According to ωB97M-V//ωB97X-D3(BJ), the gas-phase dissociative ionization e⁻ + SbH2(SMe) → SbH2 + SMe⁺ + 2 e⁻ (remark: not checked against measurements) has a thermodynamic threshold energy at 0 K of 11.53 eV.
At the r2SCAN meta-GGA level, a Zn atom (bonded to 4 O; 3.58 Å from the defect) at an O vacancy (charge 0; the missing O was bonded to 2 Ga and 2 Zn; nearest metals Ga at 1.4 Å, Ga at 1.6 Å, Zn at 2.1 Å, Zn at 2.6 Å and Ga at 3.4 Å) in a-GaZnO (Ga:Zn = 2:1) (remark: such values missed their lab check; a learned potential made the glass) shows a ⁶⁷Zn NMR quadrupolar coupling parameter C_Q of 29.6 MHz and an EFG tensor asymmetry of 0.47.
According to r2SCAN meta-GGA, Cr at an interstitial site in rhombohedral TiZrPb2O6 (R3m) has a chromium Bader net charge at a total defect charge of +6 of 1.95 e, a chromium Bader net charge at a total defect charge of +5 of 1.89 e, a chromium Bader net charge at a total defect charge of +4 of 1.81 e, a chromium Bader net charge at a total defect charge of +3 of 1.60 e and a chromium Bader net charge at a total defect charge of +2 of 1.38 e.
At the r²SCAN+rVV10//rev-vdW-DF2 level, the reaction Ru(EtCp)(dmpd)* + O* → Ru(cyclo[C(CHCH3)CHCHCHCH])(dmpd)* + OH* on Ru(0001) (dmpd: 2,4-dimethylpentadienyl) (remark: this method puts whole depositions too far uphill; an adsorbed state has a lower form, perhaps behind a barrier) shows a ΔE of reaction with adsorbates at infinite separation of -2.21 eV.
At the r2SCAN meta-GGA level, an O atom (bonded to 1 In, 2 Ga and 1 Zn; 2.50 Å from the defect) at an O vacancy (charge 0; the missing O was bonded to 1 In and 3 Ga; nearest metals Ga at 1.4 Å, Ga at 1.5 Å, Ga at 2.4 Å, In at 2.4 Å and Ga at 3.2 Å) in In-Ga-Zn oxide (amorphous, 1:3:2 metal atomic ratio) (remark: not checked against measurements; a learned potential made the glass; with the core hole its sign may differ) shows an O 1s binding energy shift without final-state effects, relative to the O average in the defect-free film of 0.50 eV and a defect-induced initial-state shift in the O 1s binding energy of the same atom of 0.15 eV.
At the DFT-LDA level, anatase TiO2 with 2 Al for Ti and 1 O vacancy in 8 formula units (lowest arrangement found, (001) film at -2% biaxial strain, space group P1) (remark: not checked against measurements; the anatase cell is partly reconstructed; functionals give different forms of the anatase cell) shows a strain-induced energy change ΔE from the zero-stress state of -20.3 meV per formula unit and an average biaxial stress (+ tensile, − compressive) of -0.7 GPa.
At the HSE06 on r²SCAN geometries level, an In atom (bonded to 5 O; 3.83 Å from the defect) at interstitial H (charge -1; as a hydroxyl; nearest metals Ga at 2.4 Å, In at 2.5 Å, Zn at 2.5 Å, In at 2.8 Å and In at 2.8 Å) in amorphous InGaZnO4 quenched at 270 K/ps (remark: such values missed their lab check, which had only other elements; a learned potential made the glass; metals trap two of the electrons, and in HSE06 such forms are almost never as stable as charge +1; includes a lasting rearrangement of the glass) shows a ¹¹⁵In quadrupole coupling C_Q (eQV_zz/h) of 263 MHz.
At the transition-state theory on HSE06-D3(BJ)//r²SCAN+rVV10 level, the reaction [C2H3O2]* + WF6 → F* + [C2H3O2]WF5* at a full inhibitor layer of acetic acid (bound by AcOH + OH* → C2H3O2* + H2O; 5.4 per nm²) on OH-terminated amorphous Al2O3 (7.2 OH nm⁻²) (1.11 nm² cell, gas at 10 Pa) (remark: not checked against measurements; an unconfirmed saddle; one patch of a glass that a learned potential made; other bonds change too; the product can fall back, so it assumes a further step that takes 1 s; the reference layer relaxed to a lower form; the slab has a lower form; with estimated vibrations) shows a log10 of the net rate per site in s⁻¹ at 250 °C, ignoring competing reactions of -17.0, a log10 of the net rate per site in s⁻¹ at 400 °C, ignoring competing reactions of -16.2 and a log10 of the net rate per site in s⁻¹ at 550 °C, ignoring competing reactions of -15.6.
According to scalar-relativistic r²SCAN, an isolated pair of neutral Rb and Cs atoms (lowest electronic state found, spin-unrestricted) has a total spin squared ⟨S²⟩ at an interatomic distance of 0.8 Å of 0.00, a total spin squared ⟨S²⟩ at an interatomic distance of 0.9 Å of 0.00, a total spin squared ⟨S²⟩ at an interatomic distance of 1 Å of 0.00, a total spin squared ⟨S²⟩ at an interatomic distance of 1.1 Å of 0.41, a total spin squared ⟨S²⟩ at an interatomic distance of 1.2 Å of 2.01 and a total spin squared ⟨S²⟩ at an interatomic distance of 1.3 Å of 1.00.
According to HSE06 hybrid DFT, Ga_Al near the a-Al2O3/a-InGaZnO4 interface (1.8 Å into the amorphous Al2O3 from interface 1, at a site bonded to 4 O, Fermi level at the VBM of amorphous InGaZnO4, against α-Ga and fcc Al) (remark: one site in one model; a hybrid's energy for a metal is a doubtful reference; not checked against measurements) has a formation energy, charge state 0 of 2.80 eV.
At the ωB97M-V//ωB97X-D3(BJ) level, the gas-phase dissociation BMe2F → BMe2 + F (remark: not checked against measurements) shows a D_0 of 7.35 eV.
According to r²SCAN+rVV10, a free-standing (001) film of 6 cation layers cut from polar orthorhombic (Pca21) HfO2 (polar axis c, 1×2 cell, with 2 × (OH⁻ added on the positive face and H⁺ added on the negative face), doped with 1 Si for Hf per 52 Å² cell, dopants in the middle layers) (remark: not checked against measurements; sensitive to the arrangement of H; its sign can depend on which middle layer the dopants took) has a change in the vacuum level difference across the slab relative to the undoped slab (positively polarised face minus negatively polarised face) of 1.03 eV.